PET-MAD-S 1.6 (machine-learned potential) gives AlH2F [P4/mmm] (on the lattice of GaH2F) a lowest q = 0 optical phonon frequency ν<sub>opt</sub> (minus sign if imaginary) of 55.62 cm^-1.

MACE-MPA-0 (machine-learned potential) gives BaCoFeAs<sub>2</sub> [I-4m2] a lowest q = 0 optical phonon frequency ν<sub>opt</sub> (minus sign if imaginary) of 97.22 cm^-1.

PET-MAD-S 1.6 (machine-learned potential) predicts that YSc<sub>2</sub>InN<sub>4</sub> [P4mm] ((001)-plane biaxial strain: -1.5%) has a lowest q = 0 optical phonon frequency ν<sub>opt</sub> (minus sign if imaginary) of 114.8 cm^-1.

r2SCAN gives alpha-Ta2C [P-3m1] a lowest q = 0 optical phonon frequency ν<sub>opt</sub> (minus sign if imaginary) of 123.8 cm^-1.

PBEsol gives ordered Hf<sub>0.5</sub>Zr<sub>0.5</sub>O<sub>2</sub> [Cmmm] ((001)-plane biaxial strain: -1%) a lowest q = 0 optical phonon frequency ν<sub>opt</sub> (minus sign if imaginary) of 98.06 cm^-1, an average electronic part of the relative permittivity of 4.951 and a direction-averaged n(0) of 2.225.

PET-OMat-S (machine-learned potential) predicts that ordered Cd<sub>0.5</sub>Zn<sub>0.5</sub>WO<sub>4</sub> [P2] has a lowest q = 0 optical phonon frequency ν<sub>opt</sub> (minus sign if imaginary) of 81.64 cm^-1.

PET-MAD-S 1.6 (machine-learned potential) predicts that B<sub>2</sub>NP [P3m1] ((11-20)-plane biaxial strain: -1%) has a lowest q = 0 optical phonon frequency ν<sub>opt</sub> (minus sign if imaginary) of 297.4 cm^-1.

SevenNet-l3i5 (machine-learned potential) gives ZrW<sub>3</sub>C<sub>4</sub> [R-3m] a lowest q = 0 optical phonon frequency ν<sub>opt</sub> (minus sign if imaginary) of 27.26 cm^-1.

PBE predicts that cubic ReO<sub>3</sub> (uniaxial [001] strain of +2%) has a lowest q = 0 optical phonon frequency ν<sub>opt</sub> (minus sign if imaginary) of 296.3 cm^-1.

PBE+D3(BJ) gives TaMoSe<sub>4</sub> [P-6m2] a lowest q = 0 optical phonon frequency ν<sub>opt</sub> (minus sign if imaginary) of 27.69 cm^-1.

r2SCAN+D3(BJ) predicts that InGa<sub>4</sub>AlP<sub>6</sub> [R3] (under biaxial strain of +2% in the (0001) plane, other dimensions fixed) has a lowest q = 0 optical phonon frequency ν<sub>opt</sub> (minus sign if imaginary) of 75.96 cm^-1, an average electronic part of the relative permittivity of 9.095 and a direction-averaged n(0) of 3.016.

rigid-ion Morse (force field) predicts that ZnTiO<sub>3</sub> [Pm-3m] (under 8 GPa) has a lowest q = 0 optical phonon frequency ν<sub>opt</sub> (minus sign if imaginary) of -135.8 cm^-1.

PET-MAD-S 1.6 (machine-learned potential) gives Lu3ScAg4 [Im-3m] a lowest q = 0 optical phonon frequency ν<sub>opt</sub> (minus sign if imaginary) of 36.53 cm^-1.

PBEsol gives wurtzite ZnS [P63mc] (+0.75% uniaxial strain along [0001]) a lowest q = 0 optical phonon frequency ν<sub>opt</sub> (minus sign if imaginary) of 70.28 cm^-1.

LDA gives ordered Sn<sub>0.75</sub>Si<sub>0.25</sub>C [P-43m] ((001)-plane biaxial strain: +0.8%) a lowest q = 0 optical phonon frequency ν<sub>opt</sub> (minus sign if imaginary) of 141.7 cm^-1, an average electronic part of the relative permittivity of 9.081 and a direction-averaged n(0) of 3.014.

PBE predicts that LaLuAl<sub>2</sub>O<sub>6</sub> [P-3m1] has a lowest q = 0 optical phonon frequency ν<sub>opt</sub> (minus sign if imaginary) of 83.74 cm^-1.